Computed values

reaction Ru(acac)3* → Ru(CH3C(O)CHC(CH2)O)(acac)2* + H* on Ru(0001) precovered with 5.0 O per nm², 1.59 nm² cell, acac: acetylacetonate / harmonic transition-state theory on r2SCAN+rVV10//rev-vdW-DF2 (remark: the same calculation in rev-vdW-DF2 missed its lab check on clean surfaces' barriers; may be too fast, as any rise to the separated fragments isn't counted) / log10(kf/s⁻¹) at 200 °C: 11.9 / log10(kf/s⁻¹) at 300 °C: 12.0 / log10(kf/s⁻¹) at 400 °C: 12.1
Langmuir–Hinshelwood step BH3* + F* → BH2* + HF* on the (110) surface of Mo precovered with 10.7 F per nm², 1.12 nm² cell / harmonic transition-state theory on optB88-vdW//rev-vdW-DF2 (remark: the same calculation in rev-vdW-DF2 missed its lab check on clean surfaces' barriers; the layer rearranges into a higher form than its reference, and a lower one may exist; the layer has a lower arrangement that the search missed) / log10 of the forward reaction rate per site in s⁻¹ at unit coverages and 200 °C: -5.0 / log10 of the forward reaction rate per site in s⁻¹ at unit coverages and 300 °C: -1.8 / log10 of the forward reaction rate per site in s⁻¹ at unit coverages and 400 °C: 0.5